Simulation summary

crystal, case, theory, remark, quadrupole coupling eQVzz/h of ¹¹⁵In [MHz], net spin on the atom (in its Voronoi cell) [electrons]
bixbyite In2O3, "P_O center, charge +2, spin 1/2, about C1 symmetry, nucleus: In with 5 O at 2.11 to 2.23 Å and 1 P at 2.74 Å, 2.74 Å from the atom with the most spin", PBEsol on HSE06 geometries, this charge is never the stable one, 204, 0.045